Computed values

Q: What does DFT-PBEsol give for Pt2NCl (P-4m2)?
A: The crystallographic density D$_{x}$ is 12.19 g/cm3, the average distance from each atom to its closest neighbor is 2.120 Å, the lattice parameter a is 3.030 Å and the Cl-site bond length averaged over the 4 nearest neighbours is 2.471 Å.

Q: What does DFT (r2SCAN) give for monoclinic SnGe$_{2}$S$_{3}$ (Cm, monoclinic)?
A: The crystallographic density D$_{x}$ is 4.335 g/cm3, the average distance from each atom to its closest neighbor is 2.517 Å, the b-axis length is 3.819 Å, the c-axis lattice parameter is 9.563 Å, the cell angle beta (conventional cell) is 95.41 ° and the mean first-shell distance ⟨R⟩ for the S site is 2.827 Å.

Q: What does DFT-PBEsol give for trigonal MgCd$_{2}$O$_{3}$ (P3m1, trigonal)?
A: The crystallographic density D$_{x}$ is 5.617 g/cm3, the average distance from each atom to its closest neighbor is 2.078 Å, the lattice parameter a is 3.431 Å, the c-axis lattice parameter is 8.617 Å and the Cd-site bond length averaged over the 4 nearest neighbours is 2.169 Å.

Measurements on unstrained CdTe (F-43m) find a density of 5.849 g/cm³.
Task: estimate the DFT-PBEsol result for zinc-blende CdTe (-3% biaxial strain in the (001) plane).
Answer: crystallographic density D$_{x}$ 5.953 g/cm3, average distance from each atom to its closest neighbor 2.794 Å, minimum first-shell distance around Cd 2.794 Å, maximum first-shell bond length around cadmium 2.794 Å and perpendicular strain ε$_{⊥}$ along the (001) normal 3.980 %

Q: What does PBE+D3(BJ) give for hexagonal VReSe$_{4}$ (P$\bar{6}$m2, hexagonal)?
A: The crystallographic density D$_{x}$ is 8.056 g/cm3, the average distance from each atom to its closest neighbor is 2.495 Å, the lattice parameter a is 3.296 Å, the c-axis lattice parameter is 12.12 Å and the V-site bond length averaged over the 6 nearest neighbours is 2.471 Å.

Q: What does DFT (r2SCAN) give for tetragonal Sr$_{2}$HgH$_{6}$ (I4/mmm, tetragonal)?
A: The crystallographic density D$_{x}$ is 5.402 g/cm3, the average distance from each atom to its closest neighbor is 2.164 Å, the lattice parameter a is 4.216 Å, the c-axis lattice parameter is 13.21 Å and the Sr-site bond length averaged over the 4 nearest neighbours is 2.474 Å.

As measured, LiTaO3 (trigonal, R3c) has a density of 7.45 g/cm³ (single crystal, 298 K).
Q: What does DFT-PBEsol give for LiTaO3 (Pnma)?
A: The crystallographic density D$_{x}$ is 7.711 g/cm3, the average distance from each atom to its closest neighbor is 1.927 Å, the lattice parameter a is 5.072 Å, the b-axis length is 8.535 Å, the c-axis lattice parameter is 4.693 Å and the shortest interatomic distance involving Ta is 1.919 Å.

In the lab, TiGe (orthorhombic, Pmm2) shows a density of 5.86 g/cm³.
Q: What does DFT-PBEsol give for hexagonal TiGe (P6$_{3}$/mmc, hexagonal)?
A: The crystallographic density D$_{x}$ is 4.798 g/cm3, the average distance from each atom to its closest neighbor is 2.501 Å, the lattice parameter a is 4.388 Å, the c-axis lattice parameter is 5.002 Å and the Ti-site bond length averaged over the 4 nearest neighbours is 2.517 Å.

Q: What does DFT-PBE give for tetragonal SrCaNb$_{2}$O$_{6}$ (P4/mmm, tetragonal)?
A: The crystallographic density D$_{x}$ is 5.154 g/cm3, the average distance from each atom to its closest neighbor is 2.186 Å, the lattice parameter a is 5.719 Å, the c-axis lattice parameter is 4.034 Å and the Nb-site bond length averaged over the 6 nearest neighbours is 2.020 Å.

Task: estimate the rev-vdW-DF2 result for orthorhombic SnMgSTe (Pmn2$_{1}$, orthorhombic).
Answer: crystallographic density D$_{x}$ 4.676 g/cm3, average distance from each atom to its closest neighbor 2.760 Å, lattice parameter a 4.231 Å, b-axis length 10.09 Å, c-axis lattice parameter 5.036 Å and Mg-site bond length averaged over the 3 nearest neighbours 2.500 Å

When IrTe2 (P-3m1) is measured, the density is 10.3 g/cm³ (X-ray density).
Q: What does DFT-PBEsol give for orthorhombic IrTe$_{2}$ (Pnnm, orthorhombic)?
A: The crystallographic density D$_{x}$ is 10.38 g/cm3, the average distance from each atom to its closest neighbor is 2.659 Å, the lattice parameter a is 5.457 Å, the b-axis length is 6.403 Å, the c-axis lattice parameter is 4.095 Å and the Ir-site bond length averaged over the 6 nearest neighbours is 2.663 Å.

Q: What does DFT-PBE give for TiTa (Cmmm)?
A: The crystallographic density D$_{x}$ is 10.75 g/cm3, the average distance from each atom to its closest neighbor is 2.841 Å, the lattice parameter a is 3.277 Å, the b-axis length is 4.643 Å, the c-axis lattice parameter is 4.646 Å and the Ta-site bond length averaged over the 14 nearest neighbours is 3.030 Å.